Simulation summary

## amorphous InGaZnO4 of low density (5.24 g/cm³), defect-free
r²SCAN ΔSCF results
remark: such values missed their lab check; a learned potential made the glass
change in the mean binding-energy difference O 1s less In 3d (relative to crystalline In2O3, highest of 8 quenched samples): 0.29 eV
1σ variation of the shift in mean ΔBE(O 1s − In 3d) across 8 quenched models: 0.09 eV
change in the mean binding-energy difference O 1s less Zn 2p (relative to crystalline ZnO, mean over 8 quenched samples): -0.31 eV
change in the mean binding-energy difference O 1s less Zn 2p (relative to crystalline ZnO, lowest of 8 quenched samples): -0.40 eV
change in the mean binding-energy difference O 1s less Zn 2p (relative to crystalline ZnO, highest of 8 quenched samples): -0.12 eV
1σ variation of the shift in mean ΔBE(O 1s − Zn 2p) across 8 quenched models: 0.1 eV